First-principles data

[r²SCAN] LaN3NbZr in P21/m, monoclinic: electrons per atom (filled shells, Nb 4d) = 3.4, band centre from the Fermi level (filled shells, Nb 4d) = -3.19 eV, electrons per atom (filled shells, N 2p) = 4.0, band centre from the Fermi level (filled shells, N 2p) = -4.06 eV
[r²SCAN] Ge7Ir3Sr in R-3c, rhombohedral: states at Fermi level with spin-orbit coupling = 0.29 per eV per atom
[r2SCAN shifted to the HSE06 gap] Bi2CdO4 in I41/amd, tetragonal: refractive index at long wavelengths = 2.15, electronic permittivity = 4.61, refractive index at 589 nm = 2.23, birefringence at long wavelengths = 0.021, birefringence at 589 nm = 0.026, Abbe number = 20
[r2SCAN+rVV10] Ag2CeRb2S4 in C2/m, monoclinic: electron density of states mass = 28 m_e, effective density of conduction states at 300 K = 3.8e+21 per cm³, distance to the next conduction band = 0.00 eV, hole mass = 1.5 m_e, hole density of states mass = 3.7 m_e, effective density of valence states at 300 K = 1.8e+20 per cm³